Calculated properties

O interstitial in amorphous In-Ga-Zn-O (In:Ga:Zn = 3:1:1), charge -2, as an oxide ion, with O bonded to Ga at 1.99 Å, In at 2.13 Å, In at 2.14 Å, Ga at 2.17 Å by r²SCAN (remark: a learned potential made the glass) -> harmonic frequency of the defect's highest localized mode with the host clamped 544 1/cm, QTAIM charge of that O atom -1.30 e
interstitial F in amorphous Ga-Zn oxide (Ga:Zn = 1:2), charge -1, as a fluoride ion, with F bonded to Zn at 2.05 Å, Zn at 2.05 Å, Zn at 2.09 Å, Zn at 2.44 Å by r²SCAN (remark: a learned potential made the glass) -> harmonic frequency of the defect's highest localized mode with the host clamped 345 1/cm, QTAIM charge of that F atom -0.80 e